Computed values

DFT-PBEsol predicts that a sheet of ZrSSe (remark: doubtful) has an ionization potential of 5.81 eV.
SCAN predicts that a freestanding sheet of GeSb2Se4 (remark: doubtful) has an ionization potential of 4.95 eV.
PBE+D3 predicts that a freestanding sheet of BiSbSe3 has an ionization potential of 5.64 eV.
DFT (r2SCAN) gives a freestanding sheet of SnPt2S2Te3Se (+2.4% uniaxial strain along a shortest lattice vector, other dimensions held) (remark: doubtful) an ionization potential of 5.58 eV.
DFT (LDA) predicts that a sheet of Sn4S5Se3 (remark: doubtful) has an ionization potential of 6.25 eV.
LAK predicts that a freestanding sheet of AgInI2 (+1.6% uniaxial strain along a shortest lattice vector) has an ionization potential of 5.73 eV.
DFT (r2SCAN) gives a freestanding sheet of WTe2 (+1.6% uniaxial strain in its plane, at right angles to a shortest lattice vector, other dimensions held) an ionization potential of 4.83 eV.
DFT-PBEsol predicts that a freestanding sheet of Sb2Te2Se has an ionization potential of 4.98 eV.
DFT-PBE predicts that a sheet of In5GaSe6 (+4.8% biaxial strain in its plane) has an ionization potential of 5.74 eV.
DFT-PBEsol predicts that a freestanding sheet of InS (+0.75% biaxial strain in its plane) has an ionization potential of 6.35 eV.
DFT (r2SCAN) predicts that a sheet of GeSb2Te4 (-1% uniaxial strain in its plane, at right angles to a shortest lattice vector) (remark: doubtful) has an ionization potential of 4.63 eV.
BLYP predicts that a freestanding sheet of In4TeSeS2 (remark: doubtful) has an ionization potential of 5.88 eV.
DFT (LDA) gives a sheet of ZrNBr (-1% biaxial strain in its plane) an ionization potential of 6.50 eV.
AM05 predicts that a freestanding sheet of InSe has an ionization potential of 5.87 eV.
DFT-PBEsol predicts that a freestanding sheet of Zr3S4Se2 has an ionization potential of 5.93 eV.
PBE+D3 gives a sheet of Cd2ZnCl6 (+2.4% biaxial strain in its plane) an ionization potential of 8.02 eV.
DFT-PBE predicts that a freestanding sheet of Sb2Te3 has an ionization potential of 5.01 eV.
PBE+D3(BJ) gives a freestanding sheet of Bi2Se2Te (+0.75% biaxial strain in its plane) an ionization potential of 5.93 eV.
DFT-PBE predicts that a freestanding sheet of Pd2TeSeS2 (-1% biaxial strain in its plane) (remark: doubtful) has an ionization potential of 5.20 eV.
DFT (LDA) predicts that a freestanding sheet of GeBi2Te4 (remark: doubtful) has an ionization potential of 5.46 eV.
HSEsol predicts that a freestanding sheet of SnS2 has an ionization potential of 7.44 eV.
DFT-PBEsol gives a freestanding sheet of WSSe (+1% biaxial strain in its plane) (remark: doubtful) an ionization potential of 5.10 eV.
hybrid DFT (HSE06) gives a freestanding sheet of Bi2S3 an ionization potential of 6.84 eV.
DFT-PBEsol predicts that a freestanding sheet of Bi2Se3 has an ionization potential of 5.93 eV.